{"formula": "oxygen vacancy near the a-La2O3/a-HfO2 interface", "case": "at a depth of 4.9 Å in amorphous La2O3 from interface 1, 4-fold coordinated by La", "xc": "HSE06 hybrid DFT", "remark": "one site in one model; shallow levels aren't counted; the defect moves or rebonds away from this site; a lower structure may be missing", "stable charge state at the VBM of amorphous La2O3 [e]": 2, "charge state of lowest formation energy at the conduction band minimum of amorphous La2O3 [e]": -2}